Simulation summary

bare Mo(110), C atom (bonded to 2 H and C, and to 3 Mo of the surface; one of 2 alike) of intact adsorbed (2,4-dimethylpentadienyl)(ethylcyclopentadienyl)ruthenium, coverage 0.89 per nm² / r2SCAN+rVV10 (remark: partly dissociated, with a bond stretched by over 18%) / shortest bond length C-H 1.11 Å / longest bond length C-H 1.12 Å / bond length C-C 1.50 Å / shortest bond length C-Mo (to the surface) 2.25 Å / longest bond length C-Mo (to the surface) 2.53 Å / height above the adsorbate-free surface's top heavy atom 1.8 Å
initially clean Nb(110) after adsorption of 4.3 O atoms per nm², 0.92 nm² cell / r2SCAN+rVV10 (remark: from a provisional projection) / mean O-Nb ICOHP (added O bonded to 3 Nb) -4.42 eV / mean O-Nb bond order ICOBI (added O bonded to 3 Nb) 0.59
In-Ga-Zn oxide (amorphous, 1:2:1 metal atomic ratio), In atom (bonded to 5 O; 3.24 Å from the defect) at an O vacancy (charge +2; the missing O was bonded to 1 In and 2 Ga; nearest metals Ga at 2.1 Å, Ga at 2.3 Å, In at 3.2 Å, In at 3.4 Å and Ga at 3.5 Å) / r2SCAN meta-GGA (remark: not checked against measurements; a learned potential made the glass; the structure isn't a minimum in HSE06; includes a lasting rearrangement of the glass; without the cell's charged background, about 0.2 eV higher per unit of positive charge; with the core hole its sign may differ) / initial-state In 1s binding-energy shift (relative to its element's mean in the defect-free film) -0.15 eV / initial-state In 1s binding-energy shift (relative to the same atom without the defect) 0.05 eV
HfZrO4 [Pc], F on O's site next to interstitial H, on the O site with 1 Hf + 2 Zr neighbours at a mean 2.11 Å, net spin 0 μB at charge 0 and 1 μB at charge -1 / HSE06 hybrid DFT (remark: one charge is never the lowest (negative U)) / mass-weighted displacement ΔQ between the charge states (0/-1) 3.16 amu^½ Å / largest displacement of an atom between the charge states (0/-1) 0.28 Å
bare AlN(10-10), ordered monolayer of the carboxylic acid C13H10O2 (R-COOH → RCOO* + H*, R = biphenyl-4-yl, H* on a surface anion), 4.32 molecules per nm², 2 per cell / BEEF-vdW on rev-vdW-DF2 geometries (remark: not checked against measurements) / reaction energy per molecule (from the uncoated surface and the gas, negative if favourable) -4.35 eV
gaseous Ta(OMe)4, name: tetramethoxotantalum / G0W0@ωB97X-D3(BJ)//ωB97X-D3(BJ) (remark: not checked against measurements) / binding energy of occupied level 13 (counted from the highest, with levels of like energy grouped) 21.9 eV / binding energy of occupied level 14 (counted from the highest, with levels of like energy grouped) 30.1 eV / binding energy of occupied level 15 (counted from the highest, with levels of like energy grouped) 30.5 eV
reaction Ru(EtCp)(dmpd)* + O* → Ru(CH3C(CH2)CHC(CH2)CH2)(EtCp)* + OH* on Ru(10-15), dmpd: 2,4-dimethylpentadienyl / harmonic transition-state theory on optB88-vdW//rev-vdW-DF2 (remark: the same calculation in rev-vdW-DF2 missed its lab check on barriers; an adsorbate's ring lies on the surface, and has nearly left its metal; the barrier may be far too high, as the path may not begin at the reactant's lowest pose) / log10 of the backward rate constant in s⁻¹ (300 °C, per site at unit coverages) -12.2
inward N transport at the C54-TiSi2(131) surface terminated by both Si and Ti, axes a < b < c, the most weakly bound atom of an adsorbed layer of 5.4 N atoms/nm² (4 per cell), with the others left on the surface, from its most stable site up to 2.15 Å deep to that 2.15 to 4.3 Å deep / BEEF-vdW + harmonic transition-state theory on rescaled rev-vdW-DF2 geometries and vibrations (remark: not checked against measurements; metastable, as a structure with a displaced host atom lies lower) / log10 of the rate constant in s⁻¹ (200 °C) -8.7 / log10 of the rate constant in s⁻¹ (300 °C) -4.9 / log10 of the rate constant in s⁻¹ (400 °C) -2.2
zinc blende InP [No. 216], Cd-Cd pair (Cd_In–Cd_In), charge -1, spin 1/2, about C2v symmetry, nucleus: In with 4 P at 2.55 to 2.56 Å, 10.54 Å from the atom with the most spin, mean of 2 alike / HSE06 hybrid DFT (remark: probably depends on the cell's size; rough, as it's sensitive to the k-mesh; the isotropic part lacks core polarization) / principal ¹¹⁵In hyperfine value (smallest in size) -16.3 MHz / principal ¹¹⁵In hyperfine value (middle in size) -22.3 MHz / principal ¹¹⁵In hyperfine value (largest in size) -22.5 MHz
amorphous Ga2O3, O atom (bonded to 3 Ga; 3.41 Å from the defect) at interstitial H (charge -1; as a hydroxyl; nearest metals Ga at 2.5 Å, Ga at 2.5 Å, Ga at 2.7 Å, Ga at 2.9 Å and Ga at 3.1 Å) / HSE06 on r2SCAN geometries (remark: such values missed their lab check; a learned potential made the glass; metals trap two of the electrons) / quadrupole coupling C_Q of ¹⁷O 5.45 MHz
gaseous MoH2F, name: fluorodihydridomolybdenum / G0W0@ωB97X-D3(BJ)//ωB97X-D3(BJ) (remark: not checked against measurements) / binding energy of occupied level 7 (counted from the highest, with levels of like energy grouped) 14.7 eV / binding energy of occupied level 8 (counted from the highest, with levels of like energy grouped) 15.2 eV / binding energy of occupied level 9 (counted from the highest, with levels of like energy grouped) 15.5 eV / binding energy of occupied level 10 (counted from the highest, with levels of like energy grouped) 35.4 eV
reaction Rh(acac)(cod)* → Rh(CH3C(O)CHC(CH2)O)(cod)* + H* on Rh(111) precovered with 5.7 CO per nm², 1.57 nm² cell, acac: acetylacetonate, cod: 1,5-cyclooctadiene / harmonic transition-state theory on RPBE//rev-vdW-DF2 (remark: any barrier to entering the layer is left out; may be too fast, as any rise to the separated fragments isn't counted) / log10 of the reaction probability per collision from the gas (300 °C, if the layer doesn't block it) -22.5
SiMe3Cl adsorbed on Pt(111), with a quarter layer of O in fcc hollows (2×2), coverage 0.94 per nm², intact / r2SCAN+rVV10 (remark: at best metastable, as a reacted form is lower in r2SCAN+rVV10) / shortest bond from adsorbate Cl to surface Pt 2.62 Å / largest change in Si-Cl bond length on adsorption 0.056 Å
aqueous-phase reaction between SiF2(CH3)(OSiH3) and H2O forming SiF2(OH)(CH3) and SiH3(OH), undissociated molecules at 1 mol/L in pure water, no explicit solvent / DLPNO-CCSD(T)/CBS//B3LYP-D4 plus ωB97M-V/SMD solvation (remark: checked against only a few measurements) / Gibbs energy of reaction at 25 °C 6.8 kJ/mol
AuSn [P63/mmc], NiAs-type structure, in shear on (0001) along [1-100], other stresses relaxed / r2SCAN meta-GGA / distance between the Au-Sn neighbours that the load stretches most (at 13% shear strain) 3.134 Å / distance between the Au-Sn neighbours that the load stretches most (at 14% shear strain) 3.168 Å / distance between the Au-Sn neighbours that the load stretches most (at 17.5% shear strain) 3.309 Å
monoclinic ZrO2 [No. 14], Ga-vacancy pair (Ga_Zr–V_O), charge 0, spin 1/2, on the O site with 3 Zr at a mean 2.09 Å, about C1 symmetry, nucleus: O with 1 Ga at 1.91 Å and 2 Zr at 2.04 to 2.16 Å, 4.04 Å from the atom with the most spin / PBEsol on HSE06 geometries (remark: this charge is never the stable one) / isotropic ¹⁷O hyperfine coupling a -22.6 MHz / axial ¹⁷O hyperfine coupling b (A∥ = a + 2b) -2.61 MHz / quadrupole coupling eQVzz/h of ¹⁷O -2.50 MHz / net spin on the atom (in its Voronoi cell) 0.033 electrons
RuSi [Pm-3m], Cd migration by the vacancy mechanism, on Si's site, paired with a vacancy of Si / RPBE on r2SCAN geometries (remark: not checked against measurements; may not be converged with the cell's size) / solute-vacancy binding energy (positive if they attract) -0.08 eV
an O vacancy near the interface of amorphous HfO2 on monolayer WSe2, 1.5 Å into the amorphous HfO2 from interface 2, total charge +1, reaction: H in the O vacancy → the vacancy + H on a nearby anion / HSE06+D3(BJ) (remark: one path at one site in one model; may include a change elsewhere in the stack; not checked against measurements) / forward barrier 2.27 eV / reverse barrier 0.62 eV / reaction energy (final less initial state) 1.65 eV
α-cristobalite SiO2(101) surface with 4.9 single silanol groups per nm², band of the symmetric C-H stretch of CH3 bonded to N (4 modes per cell) at the reacting site after the step Hf-O-H* + SiH(NMe2)3 → Hf-O-SiH(NMe2)2* + HNMe2 (earlier: HfCl4 binds at O-H and loses Cl as HCl, then H2O replaces the grafted group's Cl with OH, releasing HCl (three times)), 1.6 nm² cell / DFT (PBEsol) (remark: such values missed their lab check in r2SCAN+rVV10; the product may have lower forms) / harmonic wavenumber (intensity-weighted mean) 2904 cm-1
amorphous In-Zn mixed oxide with a molar In-to-Zn ratio of 1:2, In atom (bonded to 6 O; to 5 O without the defect; 3.42 Å from the defect) at an O vacancy (charge +2; the missing O was bonded to 1 In and 3 Zn; nearest metals Zn at 2.3 Å, In at 2.4 Å, Zn at 2.8 Å, Zn at 2.9 Å and Zn at 3.0 Å) / r2SCAN meta-GGA (remark: such values missed their lab check, which had only other elements; a learned potential made the glass; the sign means little, as η is near 1) / quadrupole coupling C_Q of ¹¹⁵In -281 MHz / field-gradient asymmetry η 0.90
4H-SiC, S-vacancy pair (S_C–V_Si), 4H polytype, charge -1, spin 1/2, on the hexagonal site of C and the quasi-cubic site of Si, about C1 symmetry, nucleus: C with 3 Si at 1.84 to 1.85 Å, with the most spin / HSE06 hybrid DFT / principal ¹³C hyperfine value (smallest in size) 45.0 MHz / principal ¹³C hyperfine value (middle in size) 45.1 MHz / principal ¹³C hyperfine value (largest in size) 231 MHz / core-polarization part of the isotropic ¹³C hyperfine coupling -71.2 MHz
missing O atom near the interface of amorphous HfO2 with amorphous Al2O3, 4.1 Å into the amorphous Al2O3 from interface 1, at a site bonded to 3 Al / HISS (remark: one site in one model; a metastable level in HSE06; not converged with the cell's size; the same calculation in HSE06 missed its lab check) / transition level above valence band of amorphous HfO2 (+1/0) 4.34 eV
germanium vacancy close to the Ge(001)/HfO2 interface, 4.7 Å into the Ge from interface 1, the upper (001) face of Ge against HfO2, at a site bonded to 4 Ge / HSE06 hybrid DFT (remark: one site in one model; not converged with the cell's size; this method missed its lab check) / transition level above valence band of Ge (0/-1) 0.10 eV / transition level below conduction band of Ge (0/-1) 0.57 eV / transition level above valence band of amorphous HfO2 (0/-1) 1.93 eV / transition level below conduction band of amorphous HfO2 (0/-1) 3.63 eV / transition level above valence band of Ge (-1/-2) 0.17 eV / transition level below conduction band of Ge (-1/-2) 0.50 eV
Al- and V-codoped o-HfO2 (Pca2₁), Al at 6.25% and V at 6.25% of the cation sublattice, stress-free, one quasi-random Hf28Al2V2O64 cell, uniform polarization reversal with oxygen crossing the cation planes, through Pbcm / DFT-LDA (remark: the same calculation in r2SCAN+rVV10 missed its lab check; real films switch at far lower fields) / intrinsic coercive field from the path's steepest slope (forward) 14.8 MV/cm / intrinsic coercive field from the path's steepest slope (backward) 13.5 MV/cm
reaction Al(N(CH3)2)(MeCp)* → Al(N(CH3)2)* + (MeCp)* on Al-terminated D023-ZrAl3(110) / rev-vdW-DF2 / Al-C distance in the transition state (breaking bond) 2.77 Å / magnitude of the transition state's imaginary frequency (rigid slab) 58 cm-1 / net Bader charge on the adsorbate in the transition state -1.13 e / zero-point correction to the forward barrier -0.04 eV
bulk ZnO (P63mc) in which lead occupies 2.78% of the zinc positions (impurity density 1.2×10²¹ cm⁻³), periodic array of neutral dopants, at the undoped r2SCAN lattice, no spin-orbit coupling / TASK on r2SCAN geometries (remark: not checked against measurements) / band velocity relative to the undoped band's (corrected for the array's band folding, conduction band, at the level that one electron per dopant would reach) 0.93 / spectral weight kept by the unfolded band (conduction band, at the level that one electron per dopant would reach) 82 % / share of the band on Pb (conduction band, at the level that one electron per dopant would reach) 3.2 % / share of the band on the replaced atom before doping (conduction band, at the level that one electron per dopant would reach) 1.2 %
amorphous Ga-Zn mixed oxide with a molar Ga-to-Zn ratio of 1:5, Zn atom (bonded to 3 O at 1.89 to 1.92 Å), defect-free, quenched sample 3 / r2SCAN meta-GGA (remark: such values missed their lab check; a learned potential made the glass) / quadrupole coupling C_Q of ⁶⁷Zn 52.1 MHz / field-gradient asymmetry η 0.23
SiO2 on strained Si0.5Ge0.5(001) lattice-matched in plane to Si, O atom (bonded to 2 Si at 1.62 to 1.65 Å with an angle of 132°; 3.1 Å from the defect's centre; 1.5 Å into the amorphous SiO2 from the interface) at a Si dangling bond (backed by two Si and one Ge, a centre of the Pb family) (charge 0; spin moment 1 μB; 0.9 Å into the Si0.5Ge0.5 from the interface) in a stack / r2SCAN ΔSCF on HSE06 geometries (remark: atoms' shifts narrowly missed their lab check; one small model of the interface; the alloy is an ordered stand-in; the mean of any spin-split line) / core-level O 1s binding-energy shift (relative to the same atom without the defect) -0.07 eV
V_O–H complex near the o-Hf0.5Zr0.5O2(100)/a-Al2O3 interface, 0.7 Å into the amorphous Al2O3 from interface 1 / HISS (remark: one site in one model; a metastable level in HSE06; the passivant doesn't stay bonded at the defect; the same calculation in HSE06 missed its lab check) / transition level above valence band of orthorhombic Hf0.5Zr0.5O2 (+2/+1) 1.97 eV
GaN(0001) with 75% of a monolayer of Cl, counted per top Ga atom, one impact of a neutral 50 eV Ar atom, incident along the normal, on a line that passes 1.65 Å from Cl 1.8 Å above the top and 1.91 Å from Cl 1.8 Å above the top, slab at 0 K / r2SCAN meta-GGA (remark: not checked against measurements; a longer run might end differently; one trajectory, not a mean) / lasting energy change (of the relaxed slab and whatever left it, at rest, over the untouched slab and the free projectile) 9.33 eV
corundum (Al2O3), substitutional As impurity at the Al site (As_Al), net spin 0 μB at charge -2 and 1 μB at charge -3 / DD-r2SCAN (remark: one charge is never the lowest (negative U); such values missed their lab check) / emission width at 0 K (hole capture at charge -3) 0.74 eV
Mo3Si (molybdenum silicide) [No. 223], gallium impurity atoms dissolved, rich limits set by the pure elements or spontaneous vacancies, ignoring other compounds / optB86b-vdW on r2SCAN geometries (remark: the same calculation in r2SCAN missed its lab check; this route is in doubt) / equilibrium activation energy of diffusion by Mo vacancies, from its most stable site (Mo-rich) 6.25 eV / equilibrium activation energy of diffusion by Mo vacancies, from its most stable site (Si-rich) 4.21 eV